DFT results

Crystal & Symmetry & System & Theory & Result & experimental value \\
\hline
ZrSi & Pnma, no. 62 & - & DFT-PBE & formation energy -0.94 eV/atom & ZrSi (phase not stated): formation enthalpy -155 kJ/mol, or -0.802 eV/atom (298 K) \\
LiYSe2 & P6_3mc, no. 186 & - & DFT-PBE & net magnetic moment 0.00 μB/atom & - \\
CoMnFe4O8 & F-43m & start: HSE06 & DFT (HSE06) & band gap of the HSE06 run from which G0W0 starts 1.87 eV & - \\
Mn3Rh3PdSn & R3m, no. 160 & - & r2SCAN+rVV10 & net magnetic moment 1.75 μB/atom & - \\
Cd2Al6Se2S9 & P1, no. 1 & - & DFT-r2SCAN & formation energy -1.14 eV/atom & - \\
BaFe2Se4 & I4/m, no. 87 & - & r2SCAN+rVV10 & theoretical least direct gap 1.29 eV & - \\
BaNb2P2 & I4/mmm, no. 139 & - & DFT-r2SCAN & density 5.72 g/cm³; cohesive energy 5.34 eV/atom; states at Fermi level 0.42 per eV per atom & - \\
Sr2GaTaO6 & I4/m, no. 87 & - & r2SCAN+rVV10 & net magnetic moment 0.00 μB/atom & - \\
KAgFeTe2 & Cmme, no. 67 & - & DFT-HSE06 & theoretical band gap 1.49 eV & - \\
Dy3Au4Si4 & Immm & - & DFT-r2SCAN & volume 19.5 Å³/atom & - \\
Na2Zn6O7 & C2/m & - & DFT-r2SCAN & bulk modulus 85 GPa & - \\
K2TeI6 & P21/c & - & r2SCAN+rVV10 & energy to give off solid I 0.24 eV per atom; mass that the first step gives off as I 52.5 % & - \\
NaTaCl6 & P312, no. 149 & - & DFT-r2SCAN & formation energy -1.72 eV/atom & NaTaCl6 (phase not stated): formation enthalpy -1288.6 kJ/mol, or -1.6694 eV/atom (single crystal, 298 K) \\
ZnOsS3 & Pmc2_1, no. 26 & - & DFT-r2SCAN & volume 18.1 Å³/atom & - \\
Ba2AsO & I4/m, no. 87 & - & DFT-HSE06 & theoretical band gap 1.14 eV & - \\
Sr2CuO4 & I4/mmm, no. 139 & - & r2SCAN+rVV10 & density 5.59 g/cm³; energy above competing phases 26 meV/atom; cohesive energy 4.84 eV/atom; states at Fermi level 0.19 per eV per atom & - \\
CaYb2I6 & P4_2/m, no. 84 & - & DFT-r2SCAN & net magnetic moment 0.00 μB/atom & - \\
V2SiO7 & C2, no. 5 & - & DFT-PBE & volume 28.4 Å³/atom & - \\
FeCrBr6 & Fdd2, no. 43 & - & r2SCAN+rVV10 & net magnetic moment 0.25 μB/atom & - \\
Tm6FeBi2 & P-62m & - & DFT-r2SCAN & density 10.30 g/cm³; energy above competing phases -20 meV/atom; states at Fermi level 0.61 per eV per atom & - \\
CeB2C & Pmma & - & DFT-r2SCAN & formation energy -0.58 eV/atom & - \\
Na2MnP & Cmcm, no. 63 & - & DFT-r2SCAN & volume 21.4 Å³/atom & - \\
KCa2(HPO4)(H2PO4)3·2H2O & P1 & - & DFT-r2SCAN & volume 10.6 Å³/atom & - \\
PbGe4O9 & C2, no. 5 & - & DFT-r2SCAN & net magnetic moment 0.00 μB/atom & - \\